interstitial O near the interface of monoclinic ZrO2(001) on amorphous SiO2, 2.4 Å into the monoclinic ZrO2 from interface 1, bonded to 1 O at charge +2, bonded to 1 Si + 1 Zr at charge -2 | TASK (remark: one site in one model; a metastable level in HSE06; the defect moves or rebonds away from this site; the same calculation in HSE06 missed its lab check) | ε(+1/0) − E_VBM (monoclinic ZrO2) 0.39 eV | ε(0/-1) − E_VBM (monoclinic ZrO2) 2.02 eV | ε(-1/-2) − E_VBM (monoclinic ZrO2) 1.35 eV